Simulation summary

[HSE06 (relaxed in HSE06)] O-site F dopant in amorphous InGaZnO (In/Ga/Zn = 5/1/6), at an O site originally bonded to Ga at 1.87 Å, Zn at 2.02 Å, Zn at 2.10 Å, Zn at 2.14 Å (remark: a learned potential made the glass; not checked against measurements; one site in one model; may include the glass's own relaxation): trap depth E_c − E_t (+/-) = -0.71 eV
[r2SCAN on HSE06 geometries] monoclinic InGaZnO4 (indium gallium zinc oxide) (No. 10), vacancy on the zinc sublattice (V_Zn), Ga and Zn ordered in rows, charge -1, spin 1/2, about Cs symmetry, nucleus: In with 6 O at 2.13 to 2.23 Å, 2.21 Å from the atom with the most spin, mean of 2 alike (remark: this charge is never the stable one; the isotropic part lacks core polarization): Fermi contact hyperfine parameter a of ¹¹⁵In = -173 MHz, ¹¹⁵In dipolar hyperfine coupling T (A∥ = A_iso + 2T) = 1.15 MHz
[HSE06 ΔSCF on r2SCAN+rVV10 geometries] hydrogen-passivated Si(100)-2×1 surface with a single H on every dimer atom, Hf atom (in Br3Hf; bonded to 3 Br, and to Si of the surface) of the adsorbed product of the step Si-H* + HfBr4 → Si-HfBr3* + HBr, coverage 0.85 per nm² (remark: its lab check passed, but had no case like this; its calibration, in a metal, may not carry over; the product may have lower forms; less sure, as electrons probably drifted into a level that the hole pulls down; less sure for a transition metal in a compound): Hf 4f7/2 core ionization energy (relative to the vacuum level of the surface with no adsorbate, calibrated using one experimental peak) = 21.58 eV
[HSE06 on r2SCAN geometries] non-crystalline In–Ga–Zn oxide with [In]:[Ga]:[Zn] = 4:2:3, O atom (bonded to 1 In and 2 Ga at 1.84 to 2.12 Å), defect-free, quenched sample 5 (remark: such values missed their lab check; a learned potential made the glass): C_Q (e²qQ/h) of ¹⁷O = 5.58 MHz
[ωB97M-V//ωB97X-D3(BJ)] gaseous NH2CH (remark: not checked against measurements): adiabatic ionization energy = 8.23 eV
[r2SCAN+rVV10//rev-vdW-DF2] reaction Al(CH3CH(CH2)CH3)2(CH3CH(CH3)O)* → Al(CH3CH(CH2)CH3)2* + CH3CH(CH3)O* on Al-terminated Al3Ti(110) (remark: this method puts whole depositions too far uphill): reaction energy for separately adsorbed reactants and products = 0.14 eV
[rev-vdW-DF2] reaction EtCpH* → (EtCp)* + H* on Ni/Si-terminated NiSi(111), EtCpH: 1-ethylcyclopentadiene (remark: not checked against measurements): reaction energy for separately adsorbed reactants and products = -0.48 eV
[ωB97M-V/SMD//B3LYP-D4] the aqueous cleavage of the Ga-N bond of Ga(OH)2(H2O)-NHGa(OH)2(H2O) (a cluster model of GaN) by HF2⁻, 3 further explicit waters, etchant at 1 mol/L, a path on which the metal first binds the new group (remark: this method missed its lab check; includes the metal's uptake of water; the metal may hold too few waters; forms with a further bridge, which can be much lower, were left out): Gibbs energy ΔG of the post-reactive complex relative to the reactants at infinite separation (25 °C) = -37.5 kJ mol⁻¹
[PBEsol ΔSCF on r2SCAN+rVV10 geometries] clean RuAl(110), surface Ru atom (bonded to 6 Al and 4 Ru, and to N of the adsorbate; 0.2 Å above the adsorbate-free surface's top heavy atom) beside reacted Co(CO)3(NO) (split into C2CoNO3 (on Al and Ru) and CO (on Ru)), coverage 1.00 per nm² (remark: its lab check passed, but had no case like this; its calibration, in a metal, may not carry over; other products may be lower): Ru 3d5/2 BE (vs. E_F, one-point calibration to experiment) = 279.30 eV
[LDA] NaCl-type Al0.67Sc0.33N with O substituting 12.5% of the anions, charge-balanced by vacancies on 4.17% of the cation sites, stress-free, one quasi-random Al30Sc16N42O6 cell (remark: not checked against measurements): a-axis lattice constant = 4.173 Å
[r2SCAN-D4//ωB97X-D3(BJ)] dissociative electron ionisation of an isolated SnHI3 molecule into SnHI2⁺, atomic iodine and 2 outgoing electrons (remark: not checked against measurements): thermochemical reaction threshold ΔE(0 K) = 10.06 eV
[PBE0-D3(BJ)//ωB97X-D3(BJ)] fragmentation of HfBr into hafnium and bromine atoms in the vapor phase (remark: not checked against measurements; includes a large, rough spin-orbit shift; an atom's spin-orbit lowering may be too small): BDE(0 K) = 4.34 eV
[HSE06 on r2SCAN geometries] amorphous In-Ga-Zn oxide (In:Ga:Zn = 10:1:1), Zn atom (bonded to 4 O; 3.91 Å from the defect) at an O vacancy holding one H (charge -1; as H on metal; the missing O was bonded to 2 In and 1 Ga; nearest metals Ga at 2.0 Å, In at 2.7 Å, In at 3.0 Å, In at 3.1 Å and In at 3.4 Å) (remark: such values missed their lab check; a learned potential made the glass; it may ionize in a larger cell; metals trap two of the electrons, and in HSE06 such forms are almost never as stable as charge +1; includes a lasting rearrangement of the glass): ⁶⁷Zn quadrupolar coupling constant C_Q = 12.4 MHz
[r²SCAN] vacancy left by removing one Rh atom from the Al/Rh-terminated (110) surface of CsCl-type RhAl, ideal cut (remark: not checked against measurements): Vineyard hopping prefactor ν across [001] = 47 THz, absolute value of the imaginary vibrational frequency at the transition state, across [001] = 2.1 THz
[transition-state theory on HSE06-D3(BJ)//r2SCAN+rVV10] a-MoO3 with 4.1 OH/nm² (Mo native oxide model), reaction O-H* + MoO2Cl2 → O-MoO2Cl* + HCl at a full inhibitor layer of 3-hexyne (bound by hexyne + H* → C6H11*; 2.7 per nm²), 1.46 nm² cell, gas at 10 Pa (remark: not checked against measurements; from a constrained structure, not a true saddle; one patch of a glass that a learned potential made; the products lie above the transition state; the separated products may be too high; with estimated vibrations): log10 of the net turnover frequency in s⁻¹ at 250 °C, neglecting competing reactions = -4.6, log10 of the net turnover frequency in s⁻¹ at 400 °C, neglecting competing reactions = -3.8, log10 of the net turnover frequency in s⁻¹ at 550 °C, neglecting competing reactions = -3.2
[ωB97M-V//PBE0-D3(BJ)] gas-phase reaction GeH3(SH) → GeH3 + SH (remark: not checked against measurements): BDE_298 = 322.1 kJ mol⁻¹, reaction Gibbs free energy at 298 K and 1 bar = 281 kJ mol⁻¹, reaction Gibbs free energy at 500 K and 1 bar = 253 kJ mol⁻¹, reaction Gibbs free energy at 700 K and 1 bar = 225 kJ mol⁻¹
[ωB97X-D3(BJ)] gaseous PHMe2, name: dimethylphosphine: P Hirshfeld charge = 0.07 e, Hirshfeld charge of the lone H atom attached to the central P atom = -0.01 e, q_Hirshfeld per Me ligand = -0.03 e
[DD-PBE0 on HSE06 geometries] wurtzite aluminium nitride (No. 186), hydrogen-vacancy pair (H_i–V_N), charge +1, spin 1/2, about C1 symmetry, nucleus: Al with 3 N at 1.85 to 1.89 Å, with the most spin (remark: this charge is never the stable one): ²⁷Al C_Q = 14.9 MHz, net unpaired spin inside the atomic Voronoi polyhedron = 0.237 electrons
[HSE06] Σ3 (111)[1-10] symmetric tilt grain boundary in diamond-cubic Ge (remark: not checked against measurements; may not be converged): separation work = 2.57 J/m²
[r²SCAN] monoclinic hafnium dioxide, interstitial hafnium (Hf_i), charge +2 (remark: such values missed their lab check, which had only other elements; the frozen core may make Hf's shifts 10 to 20% too large): initial-state ΔE_B(Hf 4f) w.r.t. perfect crystal (one atom at r = 3.2 Å from defect center, higher-valued of 2 site types at this r) = 0.46 eV, initial-state chemical shift of the hafnium 4f binding energy for one atom 4.2 Å from the centre of the defect, referenced to the perfect lattice = 0.53 eV
[ωB97M-V/SMD//B3LYP-D4 with no outer waters] aqueous species Ru(NH3)2(H2O)4²⁺, octahedral, singlet: Ru charge in Knizia's intrinsic atomic orbital scheme = 0.85 e, average IAO charge per NH3 ligand = 0.26 e, average IAO charge per water ligand = 0.16 e, IAO partial charge of the most positively charged hydrogen atom = 0.434 e
[GGA-PBEsol] Rh (Fm-3m), Ni on Rh's site at the 1/2⟨110⟩ edge dislocation, Burgers vector 1/2⟨110⟩, line along ⟨112⟩, glide plane (111), one defect per 9.3 Å of line: distance between Ni and its closest neighboring atom in the bulk = 2.66 Å, Löwdin partial charge of Ni in bulk material = 0.41 e
[harmonic transition-state theory on r2SCAN+rVV10//rev-vdW-DF2] the reaction Al(CH3)2(Cp)* → Al(CH3)(Cp)* + CH3* on Al-terminated θ-CuAl2(001) (remark: the same calculation in rev-vdW-DF2 missed its lab check on barriers): log10(k_1/s⁻¹), forward step, T = 200 °C = 11.1, log10(k_1/s⁻¹), forward step, T = 300 °C = 11.5, log10(k_1/s⁻¹), forward step, T = 400 °C = 11.7, base-10 logarithm of the reactive sticking coefficient at 300 °C = 0.0
[ωB97M-V//ωB97X-D3(BJ)] gas-phase DEA reaction HOCO + e⁻ → C(OH) + O⁻, parent molecule: hydroxyformyl radical (remark: not checked against measurements): thermochemical reaction threshold ΔE(0 K) = 5.09 eV